Computed values

Compound; Space group; System; Method; Remark; Result; experiment
Ca₄Bi₂O; I-42d, No. 122; -; r²SCAN; -; formation energy -1.5 eV per atom; -
InTa₄Te₈; R3m, No. 160; -; r²SCAN; the magnetic order is undecided; magnetic moment per atom 0.1 Bohr magnetons per atom; -
Ca₁₆AuTi₁₅O₄₈; P1, No. 1; -; r2SCANh; the magnetic order is undecided; maximum atomic magnetic moment μ_max 0.36 Bohr magnetons; -
Ag₁₅ZnSiP₁₅N₃₂; I-4, No. 82; -; r2SCANh; -; formation energy with respect to competing phases 121 meV atom⁻¹; -
CaO₂; Pnnm, No. 58; -; r2SCAN+rVV10; -; mean atomic volume 12 Å³ per atom; -
YScSn; I4/mmm; -; PBEsol; -; "shear elastic modulus 39 GPa; Young's modulus of elasticity 99 GPa"; -
Nb₁₂SnSi₅C₆; P-62m, No. 189; -; r²SCAN; -; mean atomic volume 14 Å³ per atom; -
RaBa14Bi6In6UO42; R-3; -; r2SCANh; -; theoretical Eg 2.1 eV; -
Rb₃In₄I₇; R3, No. 146; -; HSE06; -; magnetic moment per atom 0.0 Bohr magnetons per atom; -
Rb₂LiTaO₄; C222₁, No. 20; (110) slab; r²SCAN; -; E_vac − E_VBM 5.0 eV; -
CoNiPt₂; P4/mmm, No. 123; -; r²SCAN; -; "density 15.95 g/cc; formation energy with respect to competing phases 7 meV atom⁻¹; cohesive energy Ec 5.32 eV per atom; total DOS at the Fermi energy 0.99 per eV per atom"; -
RbTi₅O₈; C2/m, No. 12; -; r²SCAN; -; theoretical smallest valence-to-conduction band separation at the same k-point 0.24 eV; -
La4FeIr5; C2/m; -; r²SCAN; -; formation energy -0.7 eV per atom; -
ordered K₀.₅Na₀.₅AlTeS; C2/c, No. 15; -; r2SCAN+rVV10; -; "shear elastic modulus 8 GPa; Young's modulus of elasticity 22 GPa"; -
Th2SnO5; P4/nmm; -; HSE06; -; theoretical Eg 2.1 eV; -
AgZn₂AlTe₄; P-42m, No. 111; -; r2SCAN+rVV10; -; mean atomic volume 29 Å³ per atom; -
CsNbTeO₆; P312, No. 149; -; r²SCAN; -; magnetic moment per atom 0.0 Bohr magnetons per atom; -
YHO; Pnma, No. 62; -; r2SCAN+U ΔSCF, scaled to measurement; -; estimated E_abs (Ce³⁺, lowest 4f→5d) 2.48 eV; -
K₂CuCrF₆; Fm-3m, No. 225; -; r2SCAN+U; -; formation energy -2.7 eV per atom; -
alpha-Bi₂Mo₃O₁₂; -; -; HSE06; -; "theoretical smallest valence-to-conduction band separation at the same k-point 3.71 eV; theoretical electronic band gap Eg with SOC included 3.46 eV"; band gap = 2.88 eV
NaTlAgMgSbSe4; R3m; -; r2SCAN+rVV10; -; "density 5.77 g/cc; cohesive energy Ec 3.16 eV per atom"; -
Hf₃Ta₂Si₆S; Pmmn, No. 59; -; r²SCAN; -; bulk elastic modulus 165 GPa; -
ThSi2-type YSi₂; -; -; r²SCAN; -; "density 4.18 g/cc; formation energy with respect to competing phases 78 meV atom⁻¹; cohesive energy Ec 5.05 eV per atom; total DOS at the Fermi energy 0.42 per eV per atom"; density = 4.39 g/cm³ (tetragonal, theoretical density)
CdZnHf₄N₃; P6₃mc, No. 186; -; r²SCAN; -; theoretical Eg 0.0 eV; -
La₇Cu₆RhO₂₁; R-3, No. 148; neutral oxygen vacancy (VO); r²SCAN; -; change in net magnetic moment per vacancy 0.00 Bohr magnetons; -
Rh₃CuGa₂; P-3m1, No. 164; -; r²SCAN; -; formation energy -0.6 eV per atom; -
(C16H17ONSe)(C16H17O2N); P1; (100) surface; r2SCAN+D4; -; surface energy γ 0.1 J/m²; -
ordered Hg₀.₅Zn₀.₅Se₀.₅S₀.₅; R3m, No. 160; -; HSE06+D3; -; theoretical Eg 1.3 eV; -
Lu6Ni3Zn2; I4/mmm; -; r²SCAN; -; "density 10.39 g/cc; formation energy with respect to competing phases 32 meV atom⁻¹; cohesive energy Ec 4.26 eV per atom; total DOS at the Fermi energy 0.65 per eV per atom"; -
AgNpO₄; Cmmm, No. 65; -; r²SCAN; -; theoretical Eg 0.2 eV; -
Ti2GaAl4Ge; C2/m; (31-2) surface; PBEsol; -; surface energy γ 1.5 J/m²; -
Cs4Sc3O6; P-31m; (0001) surface; r²SCAN; -; surface energy γ 0.2 J/m²; -